Simulation summary

| compound | symmetry | method | computed band gap [eV] |
|---|---|---|---|
| ZnMg$_{3}$Te$_{4}$ | No. 8 | RS-DDH | 2.85 |